Within LAK on r²SCAN geometries, an In atom (neighbours O at 2.05, 2.08, 2.08, 2.27 and 2.48 Å; nearest metal In at 3.17 Å; 4.04 Å from the defect) at an O vacancy (charge +1; the missing O was bonded to 2 In and 1 Zn; nearest metals In at 2.0 Å, In at 2.1 Å, Zn at 2.1 Å, Ga at 2.9 Å and Zn at 3.4 Å) in amorphous InGaZnO4 generated with a cooling rate of 3 K/ps (remark: a learned potential made the glass; this form is never the stable one in HSE06) is found to have a local s spin magnetization inside the PAW sphere of 0.004 electrons, an α minus β p-electron population in the atom's PAW sphere of 0.003 electrons and an atomic d spin population ρd within the PAW radius of 0.001 electrons.
Within LDA, anatase-type TiO2 with Hf occupying 2 of the Ti sites in 8 formula units (one quasi-random cell, stress-free, space group C2/m, the ideal anatase cell's axes a ≤ b, single domain at 0 K and fixed strain) (remark: the same calculation in r2SCAN+rVV10 missed its lab check; functionals give different space groups) is found to have a large-signal εr (E ∥ a, ±1 MV/cm) of 68.4, an induced polarization P_ind (1 MV/cm, E ∥ a) of 5.97 μC/cm² and an energy storage density at 1 MV/cm along the a axis of 2.88 J/cm³.
Within r²SCAN-D4//ωB97X-D3(BJ), the gas-phase dissociation SnH3(SiMe3) → SnH2(SiMe3) + H (remark: not checked against measurements) is found to have a ΔE_diss(0 K) of 3.00 eV.
The reaction [C5H7O2]* + Mo(MeCp)(CO)2(NO) → [C5H7O2]Mo(MeCp)(CO)(NO)* + CO (Mo(MeCp)(CO)2(NO) = dicarbonyl(methylcyclopentadienyl)(nitrosyl)molybdenum) at a full inhibitor layer of acetylacetone (enol) (bound by Hacac + OH* → C5H7O2* + H2O; 3.6 per nm²) on a-Al2O3 with a surface OH coverage of 7.2 per nm² (1.11 nm² cell) was studied in rev-vdW-DF2//r²SCAN+rVV10 (remark: not checked against measurements; an unconfirmed saddle; one patch of a glass that a learned potential made; the slab has a lower form), where its transition-state level, with the zero of energy at the separated reactants equals 1.12 eV and its Ea from the adsorbed state equals 1.66 eV.